Calculated properties

TiCu2, film with its surfaces parallel to the (10-10) planes, ca. 7 Å thick, outermost copper exchanged for silver
functional: GGA-PBEsol
computed E_gap: 0.0 eV

BaYCuNiO5 (P4mm), V_Cu^{0} defect, 36-atom supercell, elemental reference states
functional: r²SCAN
defect formation energy: 1.0 eV

MnPdCoNi5 (Amm2)
functional: r²SCAN
D_calc: 9.219 g/cm³
mean NN distance: 2.492 angstrom
unit-cell parameter a: 4.127 angstrom
b: 5.092 angstrom
unit-cell parameter c: 8.808 angstrom
mean Ni–neighbor distance (12 nearest neighbors): 2.535 angstrom

PdNiPtSi2 (Pmc21)
functional: r²SCAN
K_0: 187 GPa

(010)-oriented La6CuSe5 surface (C2/m), slab thickness = 12.7 Å
functional: r²SCAN
mean NN distance: 2.970 angstrom
slab thickness between the outermost nuclei: 10.90 angstrom
minimum atomic pair distance r_min: 2.818 angstrom

HfZr4Se7Te3 (P3m1)
functional: rVV10
remark: doubtful: the average over energy may be far from the value at the Fermi level itself, and can even change the other way
mean density of states in a window of roughly ±0.4 eV centred on E_F: 0.269 states/eV per atom

Zr8SeS3 (Imm2)
functional: PET-OMAD-S (machine-learned potential)
G_H: 48.53 GPa
isotropic Young's modulus in the Voigt–Reuss–Hill (VRH) scheme: 126.8 GPa
highest zone-center phonon frequency of the computed cell: 326.4 cm-1
E_mix (ref. Zr2S and Zr2Se, both P63/mmc): 6.726 meV/atom
VRH Poisson's ratio: 0.306
longitudinal wave velocity of the polycrystalline aggregate: 5.276 km s⁻¹

Zr2Pd2Ag2InAl (P-4m2), V_In^{0} defect, 32-atom supercell, elemental reference states
functional: GGA-PBEsol
defect formation energy: 2.8 eV

SrCo2Ga9 (P6/mmm), Fe_Co defect, 1/4 substitution
functional: vdW-DF2
mean density of states in a window of roughly ±0.4 eV centred on E_F: 0.411 states/eV per atom

FePdAl2 (P4/mmm), (110) surface, 8.3 Å film
functional: AM05
electron work function: 4.7 eV

(110)-oriented Ni2Cu surface (C2/c), slab thickness = 10.7 Å
functional: GGA-PBEsol
mean NN distance: 2.408 angstrom
slab thickness between the outermost nuclei: 9.864 angstrom
minimum atomic pair distance r_min: 2.374 angstrom

In6NP5 (Pmm2), Ge_In defect (site 4 of 4), 1/12 substitution
functional: r2SCAN+rVV10
remark: doubtful
substitution energy E_sub: 0.9 eV